When an In atom (neighbours O at 2.03, 2.13, 2.15, 2.15 and 2.17 Å; nearest metal Ga at 2.93 Å; 2.33 Å from the defect) at an O vacancy (charge +1; the missing O was bonded to 3 In and 1 Ga; nearest metals In at 2.1 Å, In at 2.2 Å, In at 2.3 Å, Ga at 2.3 Å and Ga at 3.3 Å) in amorphous InGaZnO4 is calculated with LAK on r2SCAN geometries (remark: not checked against measurements; a learned potential made the glass; it may ionize in a larger cell; the isotropic part lacks core polarization; this form is never the stable one in HSE06), the a_iso(¹¹⁵In) is 200 MHz, the smallest-magnitude eigenvalue of the In-115 hyperfine matrix is 192 MHz, the ¹¹⁵In hyperfine coupling tensor principal component (intermediate in magnitude) is 193 MHz and the principal value of A(¹¹⁵In) with the largest magnitude is 214 MHz.